Calculated properties

HfZrTiN2 in R3m / PET-OMAD-S (machine-learned potential) / E_f: -1.6 eV atom⁻¹
NiCuAl in Cmcm / optB88-vdW / E_f: -0.4 eV atom⁻¹
Mg2NaInSe4 in Cm / PBEsol / E_f: -1.0 eV atom⁻¹
Mg2Al2Se5 in P-3m1 / rev-vdW-DF2 / E_f: -1.1 eV atom⁻¹
α-KHF2 in I4/mcm / r2SCAN+D3(BJ) / E_f: -2.5 eV atom⁻¹ [experiment: formation enthalpy = -928.4 kJ/mol (298 K)]
Hg3SSeTe in P3m1 / r2SCAN / E_f: -0.2 eV atom⁻¹
Zr2As in I4/mmm / HSE06 / E_f: -1.0 eV atom⁻¹
ScZnAg2 in P4mm / PBEsol / E_f: -0.2 eV atom⁻¹
HfNbCS in P-6m2 / PBEsol / E_f: -1.2 eV atom⁻¹
BaMg4GeSi2 in P4/mmm / SG4 / E_f: -0.4 eV atom⁻¹
Cd2Pb2ZnSe5 in R3m / optB86b-vdW (remark: doubtful: it includes the strain energy of another functional's geometry) / E_f: -0.4 eV atom⁻¹
Al2Sc3N5 in C2/m / PBEsol / E_f: -1.7 eV atom⁻¹